Calculated properties

intermetallic Al$_3$Sc in No. 221, L12 structure, in biaxial tension in (110), equal strains in the plane, free along its normal
functional: r²SCAN
remark: past the first instability in r2SCAN
volume change (at 14% biaxial strain): 25.2 %
volume change (at 16% biaxial strain): 29.2 %
volume change (at 18% biaxial strain): 33.3 %
volume change (at 20% biaxial strain): 37.3 %
volume change (at 22% biaxial strain): 41.5 %
volume change (at 24% biaxial strain): 45.7 %

hexagonal wurtzite Al$_{0.67}$Sc$_{0.33}$N(0001) slab between the Ti-terminated (111) surfaces of two TiN electrodes shorted together, 8 cation planes thick, ordered alloy with zigzag chains of the rarer cation, rock-salt TiN strained to fit the film, abrupt single-domain model, polarized from bottom to top, with one added H atom in the layer of cation plane 3 from the bottom, one per 55 Å², neutral cell
functional: PBEsol on r2SCAN+rVV10 geometries
remark: not checked against measurements; the electrode is strained by up to 5.6%
formation energy of the added H (relative to H2 at 0 K, uncorrected): 1.41 eV

a-In-Zn-O (cation ratio In:Zn = 2:1), In atom (neighbours O at 2.12, 2.13, 2.13 and 2.16 Å; H at 1.78 Å; nearest metal Zn at 3.03 Å; 1.78 Å from the defect) at an O vacancy holding one H (charge -1; as H on metal; the missing O was bonded to 3 In; nearest metals In at 1.9 Å, In at 2.0 Å, In at 2.7 Å, Zn at 3.0 Å and Zn at 3.1 Å)
functional: HSE06 ΔSCF on r2SCAN geometries
remark: not checked against measurements; a learned potential made the glass; it may ionize in a larger cell; metals trap two of the electrons, and in HSE06 such forms are almost never as stable as charge +1; without the cell's charged background, about 0.2 eV higher per unit of positive charge
core-level In 3d binding-energy shift (relative to its element's mean in the defect-free film): 0.19 eV

initially bare monoclinic HfO2(-111), then modified (O replaced by 2 Cl: 3.1 per nm²), recoil ejection of Hf from the surface, kick along the outward normal to the Hf atom, which has 5 Hf-O and 1 Hf-Cl bonds to the surface and lies 2.63 Å below the highest atom, 1.31 nm² cell at 0 K, one trajectory after a recoil of 22.56 eV, the departing fragment being the kicked atoms with any ligands that hung on them, less any that have broken away
functional: r2SCAN molecular dynamics
remark: may be off, as the trajectory didn't conserve energy well
force pulling the departing fragment back (at 109.86 fs): 2.77 eV/Å
force pulling the departing fragment back (at 137.34 fs): 4.16 eV/Å
force pulling the departing fragment back (at 183.61 fs): 0.38 eV/Å
force pulling the departing fragment back (at 259.21 fs): -3.25 eV/Å
force pulling the departing fragment back (at 321.28 fs): 1.86 eV/Å
force pulling the departing fragment back (at 391.73 fs): 0.40 eV/Å

c-Si, iron at an interstitial site neighboring a substitutional indium impurity ($\mathrm{Fe_{i}}$–$\mathrm{In_{Si}}$), net spin 4 μB at charge +1 and 3 μB at charge 0
functional: DD-r2SCAN + one-dimensional multiphonon theory with HSE06 coupling
remark: from an extrapolated curve; such values missed their lab check badly, and real capture can be far faster
direct multiphonon capture cross-section at 300 K (hole capture at charge 0): 6e-16 cm²

CH$_3$CH(CH$_3$)OH* → CH$_3$C(CH$_3$)OH* + H* on Cp-precovered Rh(111) (1.9 Cp/nm²), 1.57 nm² cell
functional: r2SCAN+rVV10//rev-vdW-DF2
remark: the same calculation in rev-vdW-DF2 missed its lab check on clean surfaces' barriers; the slab's lower magnetic state isn't used
activation barrier from the adsorbed reactant: 0.79 eV

Ir in Fm-3m, cleavage through a sheet of La on Ir sites in the (111) plane, 3.91 La per nm² or 1 per 4 primitive cells of the plane, neutral cell, cut between atomic planes 2.22 Å apart
functional: RPBE on rescaled r2SCAN geometries
remark: not checked against measurements; may be of another magnetic state
relaxed work of separation (both faces together): 1.843 J/m²

hexagonal La$_2$O$_3$ with a bare (0001) surface, C atom (bonded to 3 H and Si; one of 2 alike) of intact adsorbed SiMe2(NMe2)2, coverage 0.83 per nm²
functional: r2SCAN on r2SCAN+rVV10 geometries
remark: a little less sure, as it converged slowly
Bader charge of C (with the core hole, counting its charge): -1.36 e
adsorbate's gain of Bader electrons with the core hole (which overstates the charge transfer): 0.16

a-In-Zn-O (cation ratio In:Zn = 5:1), O atom (bonded to 3 In and 1 Zn; 2.82 Å from the defect) at an O vacancy with one H 4.1 Å away (charge +1; as H on metal; the missing O was bonded to 4 In; the metals nearest to the vacant site are In at 2.2 Å, In at 2.3 Å, In at 2.5 Å, In at 2.7 Å and Zn at 2.9 Å)
functional: r²SCAN
remark: such values missed their lab check; a learned potential made the glass; the sign means little, as η is near 1
quadrupole coupling C_Q of ¹⁷O: -1.93 MHz
field-gradient asymmetry η: 0.90

Ru(CH3C(CH)C(CH2)CH3) adsorbed on Ru/Si-terminated CsCl-type RuSi(110) precovered with 14.4 Si per nm², 0.97 nm² cell
functional: optB88-vdW//rev-vdW-DF2
remark: the same calculation in rev-vdW-DF2 missed its lab check on clean surfaces; the surface itself rearranges; an adsorbed state may be short-lived; it binds differently on the clean surface
change in adsorption energy from the clean surface (positive if weaker): -1.36 eV

dissociation of adsorbed CH$_3$CH$_2$I into adsorbed C$_2$H$_5$ and I on I-precovered Mo(110) (5.3 I atoms per nm²), 1.12 nm² cell
functional: optB88-vdW//rev-vdW-DF2
remark: the same calculation in rev-vdW-DF2 missed its lab check on clean surfaces' barriers; the layer rearranges into a higher form than its reference, and a lower one may exist
reverse activation barrier from the separately adsorbed products: 1.47 eV

a-In-Ga-O (cation ratio In:Ga = 3:1), Ga atom (neighbours O at 1.80, 1.84, 1.84 and 1.94 Å; nearest metal Ga at 3.29 Å; 2.43 Å from the defect) at interstitial H (charge +1; as a hydroxyl; nearest metals Ga at 2.4 Å, In at 2.6 Å, In at 2.7 Å, In at 3.4 Å and In at 3.6 Å)
functional: HSE06 ΔSCF on r2SCAN geometries
remark: not checked against measurements; a learned potential made the glass; without the cell's charged background, about 0.2 eV higher per unit of positive charge
core-level Ga 2p binding-energy shift (relative to its element's mean in the defect-free film): 0.75 eV

a free-standing (111) film of 6 cation layers cut from polar orthorhombic (Pca21) HfO2, polar axis c, with 1 × (OH⁻ added on the positive face and H⁺ added on the negative face), doped with 1 Si for Hf per 45 Å² cell, dopants in the middle layers
functional: r2SCAN+rVV10
remark: not checked against measurements
mean effective coordination number of Si: 4.9
mean bond length of Si: 1.789 Å
mean Bader charge of Si: 3.20 e
mean change in the bond vectors far from the dopants: 0.02 Å

Zn2SnO4 in P4122, Er on Sn's site
functional: DD-RSH-CAM
remark: a charge may not be stable; the carriers may be the host's own; the host's gap may be too wide; this method missed its lab check; 4f levels left out
transition level above valence band (+1/0): 1.87 eV
transition level below conduction band (+1/0): 2.91 eV

gaseous Y(OAc)3, name: tris(acetato)yttrium
functional: B2GP-PLYP-D3(BJ)//ωB97X-D3(BJ)
remark: not checked against measurements
adiabatic ionization energy: 9.85 eV

amorphous In-Ga-Zn oxide (In:Ga:Zn = 5:1:6), O atom (neighbours In at 2.11 Å (which has 5 O), In at 2.17 Å (5 O), In at 2.20 Å (5 O)), defect-free, quenched sample 6, 1 eV broadening, energy scale calibrated to ZnO's measured peak
functional: LAK with a full core hole on r2SCAN geometries
remark: not checked against measurements; a learned potential made the glass
peak cross-section of the O K-edge absorption (1st of 3 peaks): 1.02 Mb
peak cross-section of the O K-edge absorption (2nd of 3 peaks): 0.75 Mb
peak cross-section of the O K-edge absorption (3rd of 3 peaks): 0.44 Mb

tausonite (SrTiO$_3$), barium substitutional on titanium ($\mathrm{Ba_{Ti}}$)
functional: r²SCAN
distance from the Ba atom to its nearest neighbour, O (charge 0): 2.32 Å
displacement of the Ba atom from the lattice site (charge 0): 0.74 Å
distance from the Ba atom to its nearest neighbour, O (charge -2): 2.30 Å
displacement of the Ba atom from the lattice site (charge -2): 0.54 Å

aqueous cleavage of the Si-O bond of Si(OH)3-OSO2OH (a cluster model of SiO2 in sulfuric acid) by HO2⁻ (keeping its O-O bond), 3 further explicit waters, etchant at 1 mol/L, associative path
functional: LC-ωPBE-D3(BJ)/SMD//B3LYP-D4
remark: this method missed its lab check
Gibbs energy of the product complex relative to the separated reactants (25 °C): -117.9 kJ/mol

molybdenum phosphide (MoP) in No. 187, gallium diffusion via vacancies, on Mo's site, paired with a vacancy of Mo
functional: optB86b-vdW on r2SCAN geometries
remark: not checked against measurements; a structure wasn't relaxed in its final electronic state
solute-vacancy binding energy (positive if they attract): 0.42 eV

bare (110) surface of In$_{0.5}$Ga$_{0.5}$As, etch step *Ga + *AsH2 + HCl(g) → *Ga-Cl + AsH3(g) (HCl turning AsH2 into AsH3, with its Cl going to Ga; once the site has reacted with 2 HCl), 1.46 nm² cell
functional: rev-vdW-DF2//r2SCAN+rVV10
remark: not checked against measurements; a barrierless path may exist; a lower path may exist; the alloy is an ordered stand-in
activation barrier (from the adsorbed state): 0.59 eV
transition-state energy (relative to the separated reactants): 0.07 eV
reverse barrier (from the adsorbed products): 0.28 eV

bare a-InGaZnO$_4$, etch step (*Br)(*O)2ZnBr → the surface without it + ZnBr2(g) (ZnBr2 leaving; once the site has reacted with 2 HBr), at the Zn that starts bonded to O at 1.92, O at 2.03, Br at 2.33 and Br at 2.63 Å, whose 1.92 Å bond breaks, whose 2.03 Å bond breaks, 1.16 nm² cell
functional: r2SCAN+rVV10
remark: one patch of a glass that a learned potential made; other bonds change too
highest occupied level of the slab (after the step, with any gaseous product gone, relative to vacuum): -6.86 eV
lowest unoccupied level of the slab (after the step, with any gaseous product gone, relative to vacuum): -5.19 eV
change in the cell's outward dipole (after the step, with any gaseous product gone, from the surface before the step): -0.02 e Å

Al-substituted polar orthorhombic Hf$_{0.25}$Zr$_{0.75}$O$_2$ with Al on 6.25% of cation sites and 1.56% of the O sites vacant to compensate it, stress-free, one quasi-random Zr23Hf7Al2O63 cell
functional: r2SCAN+rVV10
remark: not checked against measurements
Hill bulk modulus: 200 GPa
Hill shear modulus: 88 GPa

GaAs (F-43m) with P replacing 1.56% of the As atoms (3.4×10²⁰ cm⁻³), periodic array of neutral dopants, at the undoped r2SCAN lattice, no spin-orbit coupling
functional: TASK on r2SCAN geometries
remark: not checked against measurements
band velocity relative to the undoped band's (corrected for the array's band folding, conduction band, at the level that one electron per dopant would reach): 1
spectral weight kept by the unfolded band (conduction band, at the level that one electron per dopant would reach): 100 %
share of the band on P (conduction band, at the level that one electron per dopant would reach): 0.9 %
share of the band on the replaced atom before doping (conduction band, at the level that one electron per dopant would reach): 0.6 %

one Cr atom adsorbed on θ-TaN(0001) with NH occupying every site of the next N layer
functional: RPBE
remark: the same calculation in r2SCAN+rVV10 missed its lab check on barriers; the saddle is unconfirmed; an idealized termination
hopping diffusion barrier in the easiest direction: 1.134 eV

beta-Si$_3$N$_4$ (0001) (clean surface), C atom (in C8H12Pt; bonded to H, 2 C and Pt) of reacted Pt(MeCp)Me3 (split into C9H15Pt (on N and Si) and H (on N)), coverage 0.67 per nm²
functional: r2SCAN+rVV10
remark: the surface is metastable, as it has a lower form; other products may be lower
bond length C-H: 1.09 Å
shortest bond length C-C: 1.46 Å
longest bond length C-C: 1.52 Å
bond length C-Pt: 2.21 Å
height above the adsorbate-free surface's top heavy atom: 2.4 Å

CaF2 in Fm-3m, Y on Ca's site, net spin 1 μB at charge 0 and 0 μB at charge -1, in a metastable form at charge -1
functional: HISS
remark: one charge is never the lowest (negative U); one charge would lose its carrier to a band; from an extrapolated curve; such barriers missed their lab check, and real ones can be far lower
Marcus capture barrier (electron capture at charge 0): 0.36 eV

SnF$_4$(001), reaction Sn(CF3COO)2* + 2 F* → Sn vacancy + SnF2(CF3COO)2(g) at a top Sn atom (originally bonded to 6 F), 1.65 nm² cell
functional: HSE06-D3(BJ)//r2SCAN+rVV10
remark: not checked against measurements; a state may be metastable
desorption energy of the etch product: 3.08 eV

bare InP(110), N atom (in C2H6N; bonded to 2 C, and to P of the surface) of reacted Sn(NMe2)4 (split into C6H18N3Sn (on In) and C2H6N (on P)), coverage 0.68 per nm²
functional: r2SCAN ΔSCF on r2SCAN+rVV10 geometries
remark: its lab check passed, but had no case like this; other products may be lower
core-level N 1s binding energy (from the vacuum level of the adsorbate-free surface, calibrated to one measured line): 403.78 eV

YAl3N4 in Cm, Ba on Al's site, an ordered alloy, on the 2a site with 4 N neighbours at a mean 1.96 Å
functional: r2SCAN with HSE06 band edges + a polaron self-interaction correction
remark: this method missed its lab check on levels
zero phonon line (electron capture at charge 0): 3.02 eV
relaxation energy (electron capture at charge 0): 0.68 eV
mean phonon energy (electron capture at charge 0): 63 meV
lower bound on the Huang Rhys factor (electron capture at charge 0): 10.7
classical barrier to nonradiative capture (electron capture at charge 0): 2.01 eV
emission width at 300 K (electron capture at charge 0): 0.53 eV

α-cristobalite SiO2(101) with 4.9 single silanols per nm², band of the O-H stretch of weakly hydrogen-bonded OH bonded to Si (one mode per cell) at the reacting site after the step O-H* + Si(nPr)(OMe)3 → O-Si(OMe)3* + C3H8, 1.6 nm² cell
functional: rev-vdW-DF2
remark: the product may have lower forms
mean length of the stretching bonds: 0.979 Å

Fe_3 on NH-terminated TiN(111), NH filling every site of the next N layer, unreacted with the surface
functional: r2SCAN+rVV10
remark: this method missed its lab check; rests on an intact structure that is metastable against reacting with the surface; its magnetic state differs between methods; an idealized termination
energy of the heaped or upright form less the flat-lying form: 0.69 eV

zirconium nitride (ZrN) in No. 225, $\mathrm{Br_{i}}$ migration, at rest Br takes a site of N and pushes that atom out, under 1 bar each of HBr and H2, as if the solution stayed dilute and no compound formed
functional: r2SCAN + harmonic transition-state theory
remark: not checked against measurements; the small cell strains the interstitial, raising its energy; the small cell strains the saddle, raising its energy
log10 of the permeability in atoms/(m s) (100 °C): -148.9
log10 of the permeability in atoms/(m s) (400 °C): -75.1
log10 of the permeability in atoms/(m s) (800 °C): -40.8